Calculated properties

| crystal | space group | method | ΔHf [eV per atom] |
|---|---|---|---|
| orthorhombic BeHg3S4 | Amm2 | r2SCAN meta-GGA | -0.36 |